DFT results

compound & space group & system & theory & remark & result \\
\hline
orthorhombic Ag3Zn3Sn2 & Pmm2 & point defect Cd_Sn (site 2 of 2), substitution level 1/8 & PBE & - & substitution energy -0.26 eV \\
trigonal Ga2AlN3(11-20) slab & P3m1 & 7.9 Å thick film & LDA & doubtful: it includes the strain energy of another functional's geometry & surface energy 2.38 J/m2 \\